Calculated properties

| Crystal | Space group | System | Method | Remark | Formation enthalpy [eV] |
|---|---|---|---|---|---|
| Ba4Se2IBr | P2/m, no. 10 | neutral vacant I site (Va_I), 32-atom cell, from the pure elements | PBEsol | - | 3.48 |
| Pd5ScS | P4/mmm, no. 123 | neutral S self-interstitial (S_i), 28-atom cell, from the pure elements | HSE06 | doubtful: it includes the strain energy of another functional's geometry | 1.57 |
| AlIr2NbSr | I-4m2, no. 119 | neutral Ir self-interstitial (Ir_i), 25-atom cell, from the pure elements | r²SCAN | - | 1.61 |
| BSiPN4 | R3, no. 146 | neutral vacant P site (Va_P), 49-atom cell, from the pure elements | r2SCAN+D4 | - | 8.70 |
| Ni4PtCo2Fe | P4mm, no. 99 | neutral antisite Ni on the Co sublattice (Ni_Co), 32-atom cell, from the pure elements | PET-OMat-S (machine-learned potential) | - | -0.04 |
| Sn2HfGeO8 | Cm, no. 8 | neutral vacant O site (Va_O) (site 1 of 8), 36-atom cell, from the pure elements | PBEsol | - | 4.11 |
| Sr3BiO6 | R-3 | neutral Sr vacancy, 40-atom cell, from the pure elements | r²SCAN | - | 10.51 |
| NbN | P-62m, no. 189 | neutral vacant Nb site (Va_Nb) (3-fold site), 36-atom cell, N-rich | r²SCAN | - | 2.23 |
| Ta5NbN3 | R3 | neutral Nb vacancy, 36-atom cell, from the pure elements | r²SCAN | - | 2.12 |
| RhPdCuAl | F-43m | neutral Cu-on-Rh antisite, 32-atom cell, from the pure elements | PBEsol | - | 0.75 |
| La2Be2O5 | C2/c, no. 15 | neutral H interstitial (H_i), 36-atom cell, from the pure elements | PBEsol | - | 1.82 |
| HfZr5N3 | Cmmm | neutral Zr vacancy (site 4 of 4), 36-atom cell, from the pure elements | PET-OMat-S (machine-learned potential) | - | 3.59 |
| marcasite FeS2 | Pnnm | neutral S vacancy, 24-atom cell, Fe-rich | PET-OMat-S (machine-learned potential) | - | 1.81 |
| YRu2GeC | Cmcm | neutral C interstitial, 30-atom cell, from the pure elements | AM05 | doubtful: it includes the strain energy of another functional's geometry | 1.46 |
| In3Cu2Y3 | P31m, no. 157 | neutral antisite Cu on the In sublattice (Cu_In), 24-atom cell, from the pure elements | r2SCAN+SOC | - | 1.09 |
| Au4LaBa3 | P4/mmm, no. 123 | neutral antisite La on the Ba sublattice (La_Ba) (8-fold site), 32-atom cell, from the pure elements | vdW-DF | doubtful: it includes the strain energy of another functional's geometry | 0.23 |
| Ni5ZrAs | P4/mmm, no. 123 | neutral vacant As site (Va_As), 28-atom cell, from the pure elements | r²SCAN | - | 2.29 |
| TaMo2VS8 | Imm2, no. 44 | neutral antisite Ta on the Mo sublattice (Ta_Mo), 24-atom cell, from the pure elements | LDA | doubtful: it includes the strain energy of another functional's geometry | -0.52 |
| SnLi2GeS4 | Cm, no. 8 | neutral vacant Ge site (Va_Ge), 32-atom cell, from the pure elements | rev-vdW-DF2 | doubtful: it includes the strain energy of another functional's geometry | 4.06 |
| Al2Ga3InN6 | P2, no. 3 | neutral antisite In on the Ga sublattice (In_Ga) (site 1 of 2), 24-atom cell, from the pure elements | AM05 | doubtful: it includes the strain energy of another functional's geometry | 1.71 |
| Ru3HfSc2 | P4/mmm, no. 123 | neutral vacant Sc site (Va_Sc), 24-atom cell, from the pure elements | HSE06 | doubtful: it includes the strain energy of another functional's geometry | 5.98 |
| Co3Si | Fm-3m, no. 225 | neutral antisite Si on the Co sublattice (Si_Co) (next to 4 Co and 4 Si), 32-atom cell, Co-rich | LDA | doubtful: it includes the strain energy of another functional's geometry | 1.42 |
| Al5Y4La | P4/mmm, no. 123 | neutral vacant Y site (Va_Y) (site 2 of 2), 40-atom cell, from the pure elements | r²SCAN | - | 1.97 |
| Sn2CdPbSe4 | P-1, no. 2 | neutral vacant Se site (Va_Se) (next to 1 Cd, 2 Pb and 3 Sn), 32-atom cell, from the pure elements | PET-MAD-S 1.6 (machine-learned potential) | - | 2.14 |
| Ni9La2Si | Cmmm, no. 65 | neutral vacant La site (Va_La), 36-atom cell, from the pure elements | r²SCAN | - | 4.59 |
| AgAuPd6 | P4/mmm, no. 123 | neutral antisite Ag on the Au sublattice (Ag_Au), 32-atom cell, from the pure elements | r2SCAN+SOC | doubtful: it includes the strain energy of another functional's geometry | 0.12 |
| HfPbK2Se4 | P2/m, no. 10 | neutral vacant K site (Va_K) (site 1 of 2), 32-atom cell, from the pure elements | r2SCAN+rVV10 | - | 2.60 |
| VMo2WSe8 | Pmm2, no. 25 | neutral W self-interstitial (W_i), 24-atom cell, from the pure elements | MS-PBEl | doubtful: it includes the strain energy of another functional's geometry | 4.38 |
| CuGaSiO4 | I212121 | neutral Cu vacancy, 28-atom cell, from the pure elements | MS-PBEl | doubtful: it includes the strain energy of another functional's geometry | -1.15 |
| RbNaMg2P2 | P4mm | neutral P vacancy (site 1 of 2), 24-atom cell, from the pure elements | r2SCAN+D3(BJ)-ATM | - | 3.93 |
| Ga3Co2Sr | Cmcm, no. 63 | neutral vacant Sr site (Va_Sr), 24-atom cell, from the pure elements | PBEsol | - | 2.09 |
| CuIrLa2Mg4 | Amm2, no. 38 | neutral antisite Ir on the Mg sublattice (Ir_Mg) (next to 1 Cu, 2 Ir, 5 La and 4 Mg), 24-atom cell, from the pure elements | N12 | doubtful: it includes the strain energy of another functional's geometry | 0.31 |